Computed values

With r2SCAN, we obtain for an Y2TeSe(11-20) slab [#194] (10.2 Å film) a WF of 2.80 eV.
Calculations on the (110) surface of Rh2CuAl [Fm-3m] (10.4 Å film) with r²SCAN+D3(BJ) yield a WF of 4.90 eV.
Calculations on a ScHfAg(110) slab [#62] (8.5 Å film) with r²SCAN+D3(BJ)-ATM yield a WF of 3.39 eV.
With MS-PBEl, we obtain for an InGeTe2(11-20) slab [#166] (8.5 Å film) a WF of 4.38 eV.